CsY5Ni4Bi4Te2 [P-3m1]; r2SCAN+rVV10; mean surface energy of the equilibrium shape 0.75 J/m²; share of the equilibrium shape on its main form of face 51 %; flatness of the equilibrium shape 2.18; elongation of the equilibrium shape 1; sphericity of the equilibrium shape 0.81; formation energy of a 5 nm particle -0.782 eV per atom
tetragonal Ba5Ti3O10(O2) [P4/nmm, #129]; r2SCAN+rVV10; mean surface energy of the equilibrium shape 0.77 J/m²; share of the equilibrium shape on its main form of face 54 %; flatness of the equilibrium shape 2.05; elongation of the equilibrium shape 1; formation energy of a 5 nm particle -3.117 eV per atom
tetragonal AlZr2O4(AsO4) [I-4, #82]; DFT (r2SCAN); mean surface energy of the equilibrium shape 1.32 J/m²; share of the equilibrium shape on its main form of face 68 %; flatness of the equilibrium shape 1; elongation of the equilibrium shape 1.1; sphericity of the equilibrium shape 0.93; formation energy of a 5 nm particle -2.824 eV per atom
monoclinic RbZr4Cl5 [P2/c, #13]; r2SCAN+rVV10; mean surface energy of the equilibrium shape 0.26 J/m²; share of the equilibrium shape on its main form of face 76 %; flatness of the equilibrium shape 6.05; elongation of the equilibrium shape 1.14; formation energy of a 5 nm particle -1.594 eV per atom
Au2ThBr4Cl2 [P42/mnm], face: (0 0 1); r2SCAN+rVV10; mean surface energy of the equilibrium shape 0.14 J/m²; flatness of the equilibrium shape 1; elongation of the equilibrium shape 1.19; formation energy of a 5 nm particle -1.063 eV per atom; share of the equilibrium shape on {001} 18 %
CsBa6HfRu4O18 [P-3m1], face: (0 0 1); r2SCAN+rVV10; mean surface energy of the equilibrium shape 0.65 J/m²; share of the equilibrium shape on its main form of face 55 %; flatness of the equilibrium shape 2.63; elongation of the equilibrium shape 1; sphericity of the equilibrium shape 0.77; formation energy of a 5 nm particle -2.281 eV per atom
monoclinic HfTi2O6 [C2/m, #12]; r2SCAN+rVV10; mean surface energy of the equilibrium shape 0.96 J/m²; share of the equilibrium shape on its main form of face 43 %; flatness of the equilibrium shape 1.16; elongation of the equilibrium shape 1.17; sphericity of the equilibrium shape 0.88; formation energy of a 5 nm particle -3.381 eV per atom
tetragonal NaCa6O6(O2) [P4/nmm, #129]; r2SCAN+U; mean surface energy of the equilibrium shape 0.37 J/m²; share of the equilibrium shape on its main form of face 61 %; flatness of the equilibrium shape 3.17; elongation of the equilibrium shape 1; sphericity of the equilibrium shape 0.69; formation energy of a 5 nm particle -2.745 eV per atom
rhombohedral Rb2MgSb4O12 [R-3, #148]; r2SCAN+rVV10; mean surface energy of the equilibrium shape 0.57 J/m²; share of the equilibrium shape on its main form of face 51 %; flatness of the equilibrium shape 3.13; elongation of the equilibrium shape 1; sphericity of the equilibrium shape 0.75; formation energy of a 5 nm particle -1.785 eV per atom
tetragonal CsRu2P2 [I4/mmm, #139], face: (0 0 1); DFT (r2SCAN); mean surface energy of the equilibrium shape 0.71 J/m²; share of the equilibrium shape on its main form of face 55 %; flatness of the equilibrium shape 3.41; elongation of the equilibrium shape 1; sphericity of the equilibrium shape 0.74; formation energy of a 5 nm particle -0.581 eV per atom
tetragonal AuInTe2 [I-42d, #122], face: (0 0 1); r2SCAN+rVV10; mean surface energy of the equilibrium shape 0.33 J/m²; flatness of the equilibrium shape 1; elongation of the equilibrium shape 1.3; sphericity of the equilibrium shape 0.91; formation energy of a 5 nm particle -0.160 eV per atom; share of the equilibrium shape on {001} 0.0 %
hexagonal MgB [P63/mmc, #194], face: (0 0 1); DFT (r2SCAN); mean surface energy of the equilibrium shape 0.83 J/m²; flatness of the equilibrium shape 1.09; elongation of the equilibrium shape 1; sphericity of the equilibrium shape 0.93; formation energy of a 5 nm particle 0.267 eV per atom; share of the equilibrium shape on {0001} 21 %
hexagonal KZnF3 [P63/mmc, #194]; DFT (r2SCAN); mean surface energy of the equilibrium shape 0.61 J/m²; share of the equilibrium shape on its main form of face 49 %; flatness of the equilibrium shape 1; elongation of the equilibrium shape 1.7; sphericity of the equilibrium shape 0.90; formation energy of a 5 nm particle -2.745 eV per atom
orthorhombic Sc3Hf4Ge6Te [Pmmn, #59]; r2SCAN+rVV10; mean surface energy of the equilibrium shape 0.57 J/m²; share of the equilibrium shape on its main form of face 68 %; flatness of the equilibrium shape 4.32; elongation of the equilibrium shape 1.03; sphericity of the equilibrium shape 0.64; formation energy of a 5 nm particle -0.723 eV per atom
Ni9Be3Si4 [P4/mmm]; DFT (r2SCAN); mean surface energy of the equilibrium shape 1.83 J/m²; flatness of the equilibrium shape 1.04; elongation of the equilibrium shape 1; sphericity of the equilibrium shape 0.91; formation energy of a 5 nm particle -0.339 eV per atom
Be2Cl3F [I41/acd]; DFT (PBEsol); mean surface energy of the equilibrium shape 0.26 J/m²; flatness of the equilibrium shape 1; elongation of the equilibrium shape 1; sphericity of the equilibrium shape 0.92; formation energy of a 5 nm particle -1.873 eV per atom